Na3Hg2 [P42/mnm] | r2SCAN | ħω_p: 3.37 eV | root-mean-square Fermi velocity: 5.67 ×10⁵ m/s | λ × ρ_0: 26.9 ×10⁻¹⁶ Ω m² | minimum plasma frequency: 2.86 eV | highest plasma frequency ω_p in any direction: 4.21 eV | figure of merit ρλ along the optimal transport axis: 18.2 ×10⁻¹⁶ Ω m²
C2H8NO2P [P21/c, No. 14] | r2SCAN+rVV10 | m_e* (25° from [10−1]): 0.57 m₀ | electron effective mass m_e* along the b direction: 0.98 m₀ | m_e* (17° from [101]): 1.7 m₀
thorium iridium silicide ThIrSi3 [I4mm, No. 107] | r2SCAN | computed band-gap energy: 0.0 eV [experiment: band gap = 0 eV (tI10, a metal, no gap)]
ScZrAg6 intermetallic [C2/m, No. 12] | r2SCAN | (ρλ)_max (worst transport axis): 28.1 ×10⁻¹⁶ Ω m²
francium cobalt fluoride Fr2CoF5 [Pmmm, No. 47] | r2SCAN+U | average atomic basin volume of francium from Bader analysis: 38.3 Å³ | average atomic basin volume of cobalt from Bader analysis: 7.3 Å³ | average atomic basin volume of fluorine from Bader analysis: 15.3 Å³
CsCmO2 [P63/mmc, No. 194] | r2SCAN | Cm–O nearest-neighbor distance: 2.41 Å | Cs–O nearest-neighbor distance: 3.10 Å
Ba2Pd(AsO4)2 [C2/m, No. 12] | r2SCAN | m_e*: 2.30 m₀
SrAl2(P2O7)2 [P-1] | r2SCAN | effective hole mass along a direction 6° from the a axis: 3.0 m₀ | hole effective mass at 6° from [01−1]: 12 m₀ | hole effective mass at 10° from [011]: 30 m₀
barium nickel ruthenium phosphide BaNiRuP2 [I-4m2, No. 119] | r2SCAN | reflectance (λ = 450 nm): 34 % | reflectance (λ = 550 nm): 38 % | reflectance (λ = 633 nm): 44 % | reflectance (λ = 650 nm): 45 %
Ru2AuGa3 [P4/mmm] | r2SCAN | mean Bader charge on ruthenium atoms: -0.59 e | mean Bader charge on gold atoms: -0.65 e | mean Bader charge on gallium atoms: 0.61 e
TbCrB4 [Pbam] | r2SCAN | bulk modulus B_0: 205 GPa
Ga2TeS4 [I4/m] | r2SCAN+rVV10 | VBM-referenced center of mass of the occupied Te 5p partial DOS: -2.42 eV | electron occupation of the 3p subshell per sulfur atom: 4.5 | VBM-referenced center of mass of the occupied S 3p partial DOS: -3.06 eV
La3Cu4Zn4 intermetallic [Immm, No. 71] | r2SCAN | electric field gradient V_zz at Zn: -2.92 ×10²¹ V/m² | EFG asymmetry parameter η at the Zn site: 0.59 | size of the Zn NMR quadrupolar coupling C_Q: 8.61 MHz | highest nuclear quadrupole resonance frequency of zinc: 2.44 MHz
Zr3GeP [Cmcm, No. 63] | r2SCAN | average volume per atom: 20 Å3/atom
thallium tantalum fluoride Tl2TaF7 [C2/c, No. 15] | r2SCAN | computed smallest same-k valence-to-conduction gap with SOC: 4.78 eV
BaYS2F [P4/mmm, No. 123] | r2SCAN+rVV10 | m_e*: 0.40 m₀